First-principles data

Within DFT-r2SCAN, Sc2AuGa (space group P4/mmm) is found to have an average interband contribution to Im(ε) in the 800–2500 nm range of 19.
Within DFT-r2SCAN, La2RhPd (space group C2/m) is found to have an average interband contribution to Im(ε) in the 800–2500 nm range of 21.
Within DFT-r2SCAN, PtAu6Zn10 (space group P-31m) is found to have an average interband contribution to Im(ε) in the 800–2500 nm range of 56.
Within DFT-r2SCAN, LaRh3GaB (space group Cmcm) is found to have an average interband contribution to Im(ε) in the 800–2500 nm range of 38.
PaTc2Ga (space group P4/mmm) was studied in DFT-r2SCAN, where its average interband contribution to Im(ε) in the 800–2500 nm range equals 31.
Within DFT-r2SCAN, Hf3Zr7Ga3Sb3 (space group P-62m) is found to have an average interband contribution to Im(ε) in the 800–2500 nm range of 30.
LaNi4In6 (space group I-42m) was studied in DFT-r2SCAN, where its average interband contribution to Im(ε) in the 800–2500 nm range equals 33.
Sc2Pt5Zn (space group Pbam) was studied in DFT-r2SCAN, where its average interband contribution to Im(ε) in the 800–2500 nm range equals 22.
Y4GeTe3 (space group Cmmm) was studied in r2SCAN+rVV10, where its average interband contribution to Im(ε) in the 800–2500 nm range equals 6.0.
Within DFT-r2SCAN, TaVMn2 (space group P4/mmm) is found to have an average interband contribution to Im(ε) in the 800–2500 nm range of 24.
Within DFT-r2SCAN, Zr3Bi (space group P21/m) is found to have an average interband contribution to Im(ε) in the 800–2500 nm range of 38.
ScNbAs (space group Pnma) was studied in DFT-r2SCAN, where its average interband contribution to Im(ε) in the 800–2500 nm range equals 26.
Within DFT-r2SCAN, La2Pt3AlGe4 (space group P-4m2) is found to have an average interband contribution to Im(ε) in the 800–2500 nm range of 25.
Within DFT-r2SCAN, Sc3PTe2 (space group C2/m) is found to have an average interband contribution to Im(ε) in the 800–2500 nm range of 11.
LaPdO3 (space group R-3c) was studied in DFT-r2SCAN, where its average interband contribution to Im(ε) in the 800–2500 nm range equals 5.5.
V4GaC2P (space group P-6m2) was studied in DFT-r2SCAN, where its average interband contribution to Im(ε) in the 800–2500 nm range equals 34.
Within DFT-r2SCAN, MnFe2PtN (space group P4/mmm) is found to have an average interband contribution to Im(ε) in the 800–2500 nm range of 27.
UCoP2 (space group P4/nmm) was studied in DFT-r2SCAN, where its average interband contribution to Im(ε) in the 800–2500 nm range equals 34.
La2YCo2B2N3 (space group I4/mmm) was studied in DFT-r2SCAN, where its average interband contribution to Im(ε) in the 800–2500 nm range equals 9.3.
Within DFT-r2SCAN, Sc6Al2CO (space group Fm-3m) is found to have an average interband contribution to Im(ε) in the 800–2500 nm range of 8.3.
CoSnAs (space group P21/c) was studied in DFT-r2SCAN, where its average interband contribution to Im(ε) in the 800–2500 nm range equals 33.
Within DFT-r2SCAN, Ca4Au (space group Pm-3m) is found to have an average interband contribution to Im(ε) in the 800–2500 nm range of 27.
Within DFT-r2SCAN, HfPd5Ag2 (space group I4/mmm) is found to have an average interband contribution to Im(ε) in the 800–2500 nm range of 41.
Within DFT-r2SCAN, FePd2Ag (space group R3m) is found to have an average interband contribution to Im(ε) in the 800–2500 nm range of 25.